First-principles data

Compound & Space group & System & Method & Remark & Result \\
\hline
β-gallia & C2/m, monoclinic & Fe_{Ga}–F_{O} complex, charge +1, spin 5/2, on the O site with 3 Ga at a mean 1.91 Å and the Ga site with 6 O at a mean 2.00 Å, about C1 symmetry, nucleus: O with 3 Ga at 1.89 to 2.05 Å and 1 Fe at 2.10 Å, 2.1 Å from the atom with the most spin & PBEsol on HSE06 geometries & - & isotropic ¹⁷O hyperfine coupling a -9.60 MHz; axial ¹⁷O hyperfine coupling b (A∥ = a + 2b) -2.37 MHz; quadrupole coupling eQVzz/h of ¹⁷O -2.50 MHz; net spin on the atom (in its Voronoi cell) 0.091 electrons \\
alpha-Al2O3 & R-3c & Rh on Al's site, charge -1, spin 1/2, about C1 symmetry, nucleus: O with 4 Al at 1.81 to 2.01 Å, 4.27 Å from the atom with the most spin & DD-PBE0 on HSE06 geometries & - & isotropic ¹⁷O hyperfine coupling a -3.85 MHz; axial ¹⁷O hyperfine coupling b (A∥ = a + 2b) -0.59 MHz; net spin on the atom (in its Voronoi cell) 0.003 electrons \\
cubic yttrium(III) oxide & Ia-3, cubic & H_{i}–N_{O} complex, charge -1, spin 1/2, about C1 symmetry, nucleus: O with 4 Y at 2.21 to 2.28 Å, 4.42 Å from the atom with the most spin & DD-PBE0 on HSE06 geometries & this charge is never the stable one & isotropic ¹⁷O hyperfine coupling a -15.4 MHz; axial ¹⁷O hyperfine coupling b (A∥ = a + 2b) -3.57 MHz; quadrupole coupling eQVzz/h of ¹⁷O -0.91 MHz; net spin on the atom (in its Voronoi cell) 0.066 electrons \\
monoclinic zirconium oxide & - & point defect Pd_{Zr}, charge +2, spin 1, about C1 symmetry, nucleus: O with 3 Zr at 2.17 to 2.25 Å, 2.61 Å from the atom with the most spin & r²SCAN on HSE06 geometries & a lower, rearranged state exists; in a test radical the isotropic part was over 25% off the all-electron value & isotropic ¹⁷O hyperfine coupling a -45.1 MHz; axial ¹⁷O hyperfine coupling b (A∥ = a + 2b) -56.1 MHz \\